{"formula": "Si", "case": "boron on a lattice site adjacent to sulfur on a lattice site, charge 0, C3v symmetry, local vibrational mode: the only one, 2-fold degenerate", "xc": "RPBE at r²SCAN's lattice", "harmonic wavenumber (64-site cell, one k-point) [cm-1]": 712}
{"formula": "4H-SiC", "sg": "P63mc", "case": "As on Si's site next to Mg on Si's site, 4H polytype, charge +1, Cs symmetry, local vibrational mode: the highest of 4, mostly of atoms other than the defect's Mg, in a phonon gap", "xc": "r²SCAN", "remark": "its lab check passed, but had no case like this", "harmonic wavenumber [cm-1]": 700, "harmonic wavenumber (²⁶Mg in place of ²⁴Mg at the defect's Mg) [cm-1]": 698, "harmonic wavenumber (¹³C in place of ¹²C at a C 2.07 Å from the defect's Mg) [cm-1]": 681}
{"formula": "2×1-reconstructed (100) face of germanium with one hydrogen atom chemisorbed on every dimer atom", "case": "band of the bend of GeH bonded to three Ge (4 modes per cell) at the reacting site after the step Ge-H* + MoO2Cl2 → Ge-MoO2Cl* + HCl, supercell cross-section 1.3 nm²", "xc": "rev-vdW-DF2", "remark": "the product may have lower forms", "harmonic wavenumber (intensity-weighted mean) [cm-1]": 515}
{"formula": "amorphous Al2O3 with 7.2 OH per nm²", "case": "band of the O-H stretch of hydrogen-bonded OH bonded to three Al (one mode per cell), 1.1 nm² cell", "xc": "PBEsol", "remark": "such values missed their lab check in r2SCAN+rVV10; one small patch, and a learned potential made the glass", "harmonic wavenumber [cm-1]": 1602}
{"formula": "gaseous AlHI2", "case": "name: hydridodiiodoaluminium", "xc": "ωB97X-D3(BJ)", "harmonic wavenumber (mode 1 of 6 in ascending order) [cm-1]": 78, "harmonic wavenumber (mode 2 of 6 in ascending order) [cm-1]": 320, "harmonic wavenumber (mode 3 of 6 in ascending order) [cm-1]": 425, "harmonic wavenumber (mode 4 of 6 in ascending order) [cm-1]": 438, "harmonic wavenumber (mode 5 of 6 in ascending order) [cm-1]": 632, "harmonic wavenumber (mode 6 of 6 in ascending order) [cm-1]": 2014}
{"formula": "β-Si3N4(0001) with 6.0 NH2 and 6.0 NH per nm²", "case": "band of the scissor of NH2 bonded to two Si (one mode per cell) at the reacting site before the step N-MoF5* + NH3 → N-MoF4(NH2)* + HF (earlier: MoF6 binds at N-H and loses F as HF; one surface proton had also moved), 1.5 nm² cell", "xc": "PBEsol", "remark": "such values missed their lab check in r2SCAN+rVV10", "harmonic wavenumber [cm-1]": 1530}
{"formula": "amorphous SiO2 with 4.1 OH/nm²", "case": "band of the C-H stretch of CH2 bonded to C and N (the lower in wavenumber of 2 such; one mode per cell) at the reacting site after the step O-H* + O-Hf(NEtMe)3* → (O)2Hf(NEtMe)2* + HNEtMe (earlier: Hf(NEtMe)4 binds at O-H and loses NEtMe as HNEtMe), supercell cross-section 1.5 nm²", "xc": "rev-vdW-DF2", "remark": "such values missed their lab check in r2SCAN+rVV10; one small patch, and a learned potential made the glass; the product may have lower forms", "harmonic wavenumber [cm-1]": 2870}
{"formula": "gaseous MoI2⁻", "case": "sextet, anion of: molybdenum diiodide", "xc": "ωB97X-D3(BJ)", "harmonic wavenumber (mode 1 of 4 in ascending order) [cm-1]": 41, "harmonic wavenumber (mode 2 of 4 in ascending order) [cm-1]": 43, "harmonic wavenumber (mode 3 of 4 in ascending order) [cm-1]": 133, "harmonic wavenumber (mode 4 of 4 in ascending order) [cm-1]": 232}